Simulation summary

Within r2SCAN, a (01-1)-oriented Sb3Se6Si surface (R3) (remark: perhaps lowered by a distortion) is found to have a surface energy of 0.1 J/m2.

Within r2SCAN, a (203) slab of Mn-Fe-Ga compound Mn4FeGa5 (P4/mmm) is found to have a surface energy of 1.4 J/m2.